| Formula | Symmetry | System | Theory | Remark | Result |
|---|---|---|---|---|---|
| gaseous InH2(OEt) | - | name: ethoxodihydridoindium | binary-encounter-Bethe (BEB) theory on G0W0 levels//ωB97X-D3(BJ) | not checked against measurements | energy of the electron-impact ionisation cross-section maximum 78 eV |
| SiO2 on Si(110) | - | Si atom (bonded to 3 O at 1.60 to 1.62 Å and 1 Si at 2.34 Å; bonded to the added O; 1.4 Å into the amorphous SiO2 from the interface) at a Si dangling bond (backed by two O and one Si) with added O (charge -1; 1.8 Å into the amorphous SiO2 from the interface) in a stack | HSE06 | one small model of the interface | ground-state intrinsic atomic orbital (IAO) charge on the silicon atom 1.51 e |
| elementary step RhCl₃* + Si* ⟶ RhCl₂* + SiCl* on Si-precovered Rh(111) at 9.9 Si per nm² | - | slab cell with a surface area of 1.01 nm² | r2SCAN+rVV10//rev-vdW-DF2 | the same calculation in rev-vdW-DF2 missed its lab check on clean surfaces' barriers; the slab's lower magnetic state isn't used; the clean surface's value is doubtful | coverage-induced shift of the transition-state energy from its clean-surface value, both relative to the gas phase -0.62 eV |
| the reaction Ru(Me-amd)2(CO)2* → Ru(Me-amd)2(CO)* + CO* on Al-terminated RuAl(100) precovered with 13.6 H per nm² | - | 1.61 nm² cell, Me-amd: N,N'-dimethylacetamidinate | harmonic transition-state theory on optB88-vdW//rev-vdW-DF2 | the same calculation in rev-vdW-DF2 missed its lab check on clean surfaces' barriers; the barrier may be far too high, as the path may not begin at the reactant's lowest pose; the saddle is mainly another motion than the bond's breaking; may be too fast, as any rise to the separated fragments isn't counted | log₁₀ of the forward rate constant k$_{f}$ (s⁻¹) at 200 °C -4.0; log₁₀ of the forward rate constant k$_{f}$ (s⁻¹) at 300 °C -1.1; log₁₀ of the forward rate constant k$_{f}$ (s⁻¹) at 400 °C 1.0; log10 of the reactive sticking coefficient at 300 °C, neglecting site blocking by the layer 0.0 |
| amorphous mixed oxide of indium, gallium and zinc in the atomic proportions 2:3:1 | - | O atom (bonded to 2 In and 2 Ga; 3.85 Å from the defect) at interstitial H (charge +1; as a hydroxyl; nearest metals Ga at 2.4 Å, Ga at 2.5 Å, In at 2.7 Å, Ga at 2.9 Å and Ga at 3.0 Å) | r²SCAN | such values missed their lab check; a learned potential made the glass | C_Q (e²qQ/h) of ¹⁷O 1.85 MHz; asymmetry parameter of the nuclear quadrupole interaction 0.43 |
| HfO2/SiO2 on Si0.75Ge0.25(001) strained to Si | - | added O atom (bonded to 1 H at 0.96 Å and 1 Si at 1.67 Å with an angle of 114°; 0.1 Å into the amorphous SiO2 from the Si0.75Ge0.25/SiO2 interface at the channel's upper face) at an O vacancy with added H and OH (charge 0; 0.2 Å into the amorphous SiO2 from the Si0.75Ge0.25/SiO2 interface at the channel's upper face) in a stack | HSE06 | one small model of the interface; the alloy is an ordered stand-in | ground-state intrinsic atomic orbital (IAO) charge on the oxygen atom -0.83 e |
| Bi$_{3}$SbTe$_{6}$ | No. 166 | Zn$_{\mathrm{i}}$ center, ordered alloy | G0W0 from r2SCAN + r2SCAN+rVV10 relaxation energies | a lower state may be missing; spin-orbit coupling matters here, and is left out; not converged with the cell's size; not checked against measurements | (+2/0) transition level above the valence band 0.48 eV |
| amorphous ternary oxide containing indium and zinc in a mole ratio of 1 to 2 | - | O atom (of a hydroxyl; neighbours In at 2.22 Å (which has 6 O), In at 2.23 Å (6 O); H at 0.968 Å; 0.97 Å from the defect) at interstitial H (charge -1; as a hydroxyl; nearest metals In at 2.5 Å, In at 2.6 Å, In at 2.8 Å, In at 2.9 Å and In at 3.3 Å) | r2SCAN ΔSCF | a learned potential made the glass; metals trap two of the electrons, and in HSE06 such forms are almost never as stable as charge +1; includes a lasting rearrangement of the glass; without the cell's charged background, about 0.2 eV higher per unit of positive charge | oxygen 1s core-level binding energy minus its mean value in the film without defects 1.45 eV |
| C-doped AlN (P63mc, 6.25% of Al sites substituted, 3.0×10²¹ cm⁻³) | - | q = 0 dopants in a periodic supercell, undoped-host r2SCAN lattice parameters, site symmetry C$_{s}$, scalar-relativistic | TASK on r2SCAN geometries | not checked against measurements | calculated mean position of the majority-spin C p level in the band gap with respect to the valence band top 3.22 eV; calculated bottom of the majority-spin C p level in the gap above the valence band edge 3.07 eV; calculated top of the majority-spin C p impurity band in the band gap, measured from the valence band maximum 3.33 eV; majority-spin C p gap-state occupancy 100 %; fraction of the majority-spin C p in-gap state localized on C 49 % |
| hydroxylated monoclinic HfO2(-111), with 2.3 terminal OH and 2.3 bridging OH per nm² | - | surface Hf atom (bonded to 6 O, and to O of the adsorbate; 1.6 Å below the adsorbate-free surface's top heavy atom) beside the adsorbed product of the step Ru(dmbd)(CO)3 → Ru(dmbd)(CO)2* + CO (dmbd = 2,3-dimethylbutadiene), coverage 0.76 per nm² | r2SCAN+rVV10 | the product may have lower forms | minimum Hf–O bond length 2.04 Å; max. Hf-O bond distance 2.23 Å; d(Hf–O_ads) 2.40 Å |
| reaction Ni(Me-amd)2* + O* → Ni(CH3NC(CH3)NCH2)(Me-amd)* + OH* on Ni(111) | - | Me-amd: N,N'-dimethylacetamidinate | harmonic transition-state theory on RPBE//rev-vdW-DF2 | the barrier may be too low, as DFT didn't follow the whole path | log10 of the forward rate constant in site⁻¹ s⁻¹ at 200 °C and unit coverages 1.5; log10 of the forward rate constant in site⁻¹ s⁻¹ at 300 °C and unit coverages 3.6; log10 of the forward rate constant in site⁻¹ s⁻¹ at 400 °C and unit coverages 5.0; log10 k$_{b}$ (s⁻¹ per site, unit coverages) at 300 °C 4.2 |
| a free-standing (001) film of 6 cation layers cut from polar orthorhombic (Pca21) ZrO2 | - | polar axis c, 1×2 cell, with 2 × (OH⁻ added on the positive face and H⁺ added on the negative face), doped with 1 Be for Zr and 1 O vacancy per 53 Å² cell, dopants in the outermost cation layer at the polarization's negative face | r2SCAN+rVV10 | not checked against measurements | solution energy per Be, taking up wurtzite BeO and giving off monoclinic ZrO$_{2}$ 0.262 eV per Be |
| aluminum arsenide | - | P$_{\mathrm{i}}$ center | r²SCAN | the guest may have taken a host atom's site | Bader charge on P for defect charge state q = +3 -2.03 e |
| Ni interstitial in a-Hf$_{2}$Si$_{2}$O$_{5}$N$_{2}$ | - | charge state 0, averaged over the lowest-energy site in each cell | r²SCAN | a learned potential made the glass | QTAIM charge of Ni 0.17 e; total spin moment of the cell 0.0 Bohr magnetons |
| layered hexagonal phase of BeO with a zinc cation fraction of 33.3%, constrained to stay flat | - | zero stress, one Be$_{32}$Zn$_{16}$O$_{48}$ special quasirandom structure (SQS) | r²SCAN | not checked against measurements | lattice parameter a 2.890 Å; c lattice parameter 5.122 Å |
| amorphous ternary oxide containing gallium and zinc in a mole ratio of 1 to 5 | - | O atom (bonded to 4 Zn; 3.02 Å from the defect) at an O vacancy holding one H (charge -1; as H on metal; the missing O was bonded to 5 Zn; nearest metals Zn at 2.0 Å, Zn at 2.0 Å, Zn at 2.2 Å, Zn at 2.4 Å and Zn at 2.5 Å) | r²SCAN | not checked against measurements; a learned potential made the glass; it may ionize in a larger cell; metals trap two of the electrons, and in HSE06 such forms are almost never as stable as charge +1; without the cell's charged background, about 0.2 eV higher per unit of positive charge; with the core hole its sign may differ | initial-state ΔBE(O 1s) vs. the O mean in the defect-free film 0.12 eV; defect-induced initial-state shift in the O 1s binding energy of the same atom -0.06 eV |
| amorphous ternary oxide containing indium and gallium in a mole ratio of 1 to 2 | - | Ga atom (bonded to 5 O at 1.89 to 2.10 Å), pristine, quenched model 8 | LAK on r2SCAN geometries | such values missed their lab check; a learned potential made the glass | ⁷¹Ga quadrupole coupling constant (C_Q) 22.0 MHz |
| single Mo adatom on Cl-covered Pt(111) (θ_Cl = 0.25 ML) | - | - | PBEsol | it has partly or wholly broken a bond of the surface; the clean slab's structure differs between functionals; the added element's arrangement is assumed | nearest-neighbor Cl distance at the lowest-energy site 2.24 Å; perpendicular height over the clean surface's highest atom, in the most favorable site 0.26 Å; Bader partial charge at the energetically preferred site 1.63 e; absolute value of the Hirshfeld-projected spin moment on the adatom, most stable site 0.00 Bohr magnetons |
| nonpolar orthorhombic HfO$_{2}$ (space group Pbcn) containing uncompensated V_O on 1.56% of the O sites | - | coherent with the polar phase's (001) plane at 0% biaxial strain, in its own energetically preferred orientation, Hf$_{32}$O$_{63}$ simulation cell | r2SCAN+rVV10 | - | mean atomic charge of Hf from Bader analysis 2.70 e; mean atomic charge of O from Bader analysis -1.37 e |
| the reaction SiH4* → SiH3* + H* on Si-terminated C54-TiSi2(111) precovered with 15.4 F per nm² | - | 1.36 nm² cell | RPBE//rev-vdW-DF2 | the surface itself rearranges; the layer rearranges into a lower form than its reference; the layer has a lower arrangement that the search missed; counts from the reactant's rearranged layer; may include a further rebuilding of the surface; the barrier may be too low, as DFT didn't follow the whole path; the reactant is unbound in this method, so this means little | barrier height from the adsorbed reactant to the transition state 1.85 eV |
| the reaction Rh(CH2CHCH2)(CO)2* → Rh(CO)2* + CH2CHCH2* on Si-terminated MnP-type RhSi(011) (axes b < a < c) precovered with 7.6 Cl per nm² | - | 1.58 nm² cell | RPBE//rev-vdW-DF2 | the barrier may be too high, as the path starts above the reactants' lowest state; the layer rearranges into a higher form than its reference, and a lower one may exist | apparent activation barrier, referenced to the gas-phase reactant 2.42 eV; coverage-induced shift of the transition-state energy from its clean-surface value, both relative to the gas phase 3.60 eV |
| amorphous In-Ga-Zn oxide (In:Ga:Zn = 5:1:6) | - | O atom (bonded to 2 In, 1 Ga and 1 Zn; 3.32 Å from the defect) at an O vacancy holding two H (charge +2; as one H on metal and a hydroxyl; the missing O was bonded to 2 In and 1 Ga; nearest metals Ga at 1.8 Å, In at 2.3 Å, In at 2.4 Å, Zn at 3.4 Å and Zn at 3.7 Å) | r²SCAN | such values missed their lab check; a learned potential made the glass; the sign means little, as η is near 1 | C_Q (e²qQ/h) of ¹⁷O -2.89 MHz; asymmetry parameter of the nuclear quadrupole interaction 0.95 |
| bare Cu(100) | - | N atom (in C2H6N; bonded to 2 C, and to 2 Cu of the surface) of the adsorbed product of the step Ti(NMe2)4 → Ti(NMe2)3* + NMe2*, coverage 0.99 per nm² | RPBE ΔSCF on r2SCAN+rVV10 geometries | its lab check passed, but had no case like this; the product may have lower forms | N 1s core-level binding energy (CLBE, Fermi-level reference, aligned to one measured peak) 397.88 eV |
| hydroxylated α-Al$_{2}$O$_{3}$(0001) surface with 15.3 bridging OH groups per nm² | - | gain peak (mostly the C-H stretch of CH bonded to two C and Ru) in the infrared difference spectrum (after less before, reacting groups only, field normal to the surface, 20 cm-1 line width) of the step O-H* + Ru(EtCp)2 → O-Ru(EtCp)* + EtCpH, cell covering 1.4 square nanometres | r2SCAN+rVV10 | not checked against measurements; the product may have lower forms | per-cell gain in infrared absorption intensity, given as that of one equally tall line 2.8 km/mol |
| Cl-decorated regular C-C bond near the interface of SiO$_{2}$ on polar 4H-SiC faces, model 4 | - | interface 1 (SiO$_{2}$ on the silicon face, (0001), of 4H-SiC), 1.1 Å into the 4H-SiC | TASK | one site in one model; the passivant doesn't stay bonded at the defect; the defect moves or rebonds away from this site; its depth differs with its charge; the same calculation in HSE06 missed its lab check | E$_{t}$ − E$_{v}$ (+1/-1), 4H-SiC 0.93 eV |
| amorphous Ga-Zn oxide (Ga:Zn = 1:1) | - | O atom (neighbours Ga at 1.82 Å (which has 4 O), Zn at 2.01 Å (3 O), Zn at 2.07 Å (4 O), Ga at 2.10 Å (5 O); 2.61 Å from the defect) at an O vacancy with one H 2.2 Å away (charge -1; as H on metal; the missing O was bonded to 1 Ga and 3 Zn; the metals nearest to the vacant site are Zn at 1.5 Å, Zn at 1.9 Å, Zn at 2.1 Å, Ga at 2.3 Å and Ga at 3.4 Å) | LAK on r2SCAN geometries | such values missed their lab check; a learned potential made the glass; the structure isn't a minimum in HSE06; metals trap two of the electrons | C_Q (e²qQ/h) of ¹⁷O -3.65 MHz; asymmetry parameter of the nuclear quadrupole interaction 0.05 |
| Si$_{40}$O$_{70}$ model of amorphous SiOₓ with x = 1.75 | - | reaction Si-Si + HCl → Si-Cl + H-Si of one molecule with one Si-Si bond, representative site, bond length 2.34 Å, first shell of attacked Si: 3 O + 1 Si, first shell of leaving Si: 3 O + 1 Si at 102°, 115°, 120° to the bond | rev-vdW-DF2 on r2SCAN+rVV10 geometries | barely checked against measurements; the glass is a bond-switching model; other bonds change too; probably about 0.2 eV too low, to judge by coupled cluster on molecules; the highest of 2 saddles | relative TS energy ΔE$_{TS}$ (w.r.t. the gas-phase reactant and guest-free glass) 1.44 eV; activation energy relative to the molecule's lowest-energy state next to the bond 1.59 eV |
| sinoite (disilicon dinitride oxide) | - | Cr$_{\mathrm{Si}}$ center, total magnetic moment 3 μB for q = -1 and 4 μB for q = -2 | DD-r2SCAN | - | (−1/−2) double acceptor level above the valence band 5.86 eV; (−1/−2) double acceptor level below the conduction band 2.18 eV |
| a-Ta$_{2}$O$_{5}$ surface, OH coverage 4.7 nm⁻² | - | reaction O-H* + O-Ta(NMe2)4* → (O)2Ta(NMe2)3* + HNMe2 (later ligand exchange; following O-H* + Ta(NMe2)5 → O-Ta(NMe2)4* + HNMe2; the grafted Ta is bonded to one O and one OH of the surface), cell cross-section 1.27 nm² parallel to the surface | HSE06-D3(BJ)//r2SCAN+rVV10 | not checked against measurements; one patch of a glass that a learned potential made | reaction energy including product desorption 0.09 eV; E$_{rxn}$ to the isolated products, best site sampled -0.16 eV; reaction energy, final state = products on the surface before desorption -0.92 eV; product desorption energy 1.01 eV |
| earliest intermediate in the water-mediated cleavage of the Ge-O bond joining Ge(OH)$_{3}$ to OGe(OH)$_{3}$ (a GeO$_{2}$ cluster model) in water | - | 4 further explicit waters, in pure water, associative path; at this point: adduct | ωB97M-V/SMD//B3LYP-D4 | - | Wiberg bond index of the Ge–O bond to the leaving group 0.71; IAO-derived charge of the germanium center 1.73 e; IAO charge q(O) of the leaving atom -0.95 e |
| additional Ar atom in a-Ru$_{50}$Ta$_{50}$ | - | in one cell, at the highest saddle of the easiest endless path, with nearby atoms Ru 2.33, Ru 2.45, Ta 2.45, Ta 2.54, Ta 2.71, Ta 3.03 Å away | r²SCAN | a learned potential made the glass; no mode is imaginary here, as the unstable one also moves the host | lowest of the three Ar vibrational frequencies with host atoms fixed 144 cm⁻¹; frequency of the second-lowest of the three argon vibrational modes with the host held fixed 227 cm⁻¹; Ar vibrational frequency (frozen host, highest of three modes) 313 cm⁻¹ |
| gaseous AlCl3(NMe3) | - | name: trichloro(trimethylamine)aluminium | binary-encounter-Bethe (BEB) theory on G0W0 levels//ωB97X-D3(BJ) | this method missed its lab check | peak electron-impact total ionization cross section (TICS) 23.7 Å² |